amorphous InGaZnO4 (a-InGaZnO4), Zn atom (bonded to 4 O; 2.85 Å from the defect) at an O vacancy holding two H (charge +2; as one H on metal and a hydroxyl; the missing O was bonded to 3 In and 1 Zn; nearest metals In at 1.8 Å, Zn at 2.0 Å, In at 2.4 Å, In at 2.6 Å and Ga at 3.5 Å)
functional: DFT-r2SCAN
remark: such values missed their lab check; a learned potential made the glass; includes a lasting rearrangement of the glass; the sign means little, as η is near 1
⁶⁷Zn NMR quadrupolar coupling parameter C_Q: -8.9 MHz
electric field gradient asymmetry parameter: 0.93

amorphous oxide with a metal composition of In:Ga:Zn = 10:1:1, Zn atom (bonded to 4 O at 1.87 to 2.20 Å), no defects, quench #1
functional: LAK on r²SCAN geometries
remark: such values missed their lab check; a learned potential made the glass
⁶⁷Zn NMR quadrupolar coupling parameter C_Q: 46.8 MHz

amorphous In-Ga-Zn oxide (In:Ga:Zn = 2:1:2), Zn atom (bonded to 4 O; 3.43 Å from the defect) at an O vacancy holding one H (charge -1; as H on metal; the missing O was bonded to 1 In, 1 Ga and 1 Zn; nearest metals Ga at 1.8 Å, Zn at 2.0 Å, In at 2.5 Å, Zn at 3.0 Å and Zn at 3.3 Å)
functional: LAK on r²SCAN geometries
remark: such values missed their lab check; a learned potential made the glass; it may ionize in a larger cell; metals trap two of the electrons, and in HSE06 such forms are almost never as stable as charge +1; includes a lasting rearrangement of the glass
⁶⁷Zn NMR quadrupolar coupling parameter C_Q: 15.4 MHz

amorphous Ga-Zn mixed oxide with a molar Ga-to-Zn ratio of 1:5, Zn atom (bonded to 4 O; 2.81 Å from the defect) at an O vacancy holding one H (charge +1; as H on metal; the missing O was bonded to 1 Ga and 2 Zn; nearest metals Ga at 1.9 Å, Zn at 2.0 Å, Zn at 2.6 Å, Zn at 2.8 Å and Zn at 2.9 Å)
functional: LAK on r²SCAN geometries
remark: such values missed their lab check; a learned potential made the glass; includes a lasting rearrangement of the glass
⁶⁷Zn NMR quadrupolar coupling parameter C_Q: 13.5 MHz

amorphous oxide with a metal composition of In:Ga:Zn = 1:1:2, Zn atom (bonded to 4 O at 1.90 to 2.23 Å), no defects, quench #3
functional: DFT-r2SCAN
remark: such values missed their lab check; a learned potential made the glass; the sign means little, as η is near 1
⁶⁷Zn NMR quadrupolar coupling parameter C_Q: -32.2 MHz
electric field gradient asymmetry parameter: 0.96

amorphous In-Zn oxide (In:Zn = 1:2), Zn atom (bonded to 4 O; 2.47 Å from the defect) at interstitial H (charge +1; as a hydroxyl; nearest metals Zn at 2.5 Å, In at 2.5 Å, In at 2.7 Å, In at 2.7 Å and In at 2.8 Å)
functional: LAK on r²SCAN geometries
remark: such values missed their lab check; a learned potential made the glass
⁶⁷Zn NMR quadrupolar coupling parameter C_Q: -25.0 MHz

amorphous In-Ga-Zn oxide (In:Ga:Zn = 1:1:4), Zn atom (bonded to 4 O; 2.50 Å from the defect) at interstitial H (charge +1; as a hydroxyl; nearest metals Zn at 2.5 Å, Zn at 2.5 Å, Zn at 2.6 Å, Zn at 2.7 Å and Ga at 3.2 Å)
functional: HSE06 on r²SCAN geometries
remark: such values missed their lab check; a learned potential made the glass
⁶⁷Zn NMR quadrupolar coupling parameter C_Q: -16.3 MHz

amorphous oxide with a metal composition of In:Ga:Zn = 4:2:3, Zn atom (bonded to 4 O at 1.91 to 2.10 Å), no defects, quench #3
functional: HSE06 on r²SCAN geometries
remark: such values missed their lab check; a learned potential made the glass
⁶⁷Zn NMR quadrupolar coupling parameter C_Q: -26.3 MHz